amorphous SiO2 surface with an OH density of 4.1 nm⁻², reaction O-H* + SiH3(NSi2H6) → O-SiH3* + disilazane (first ligand exchange), slab model with a 1.45 nm² lateral cell
functional: r2SCAN+rVV10
remark: one patch of a glass that a learned potential made
Si-O internuclear distance across the new bond in the optimized product structure: 1.66 Å
H-O internuclear distance across the new bond in the optimized product structure: 0.97 Å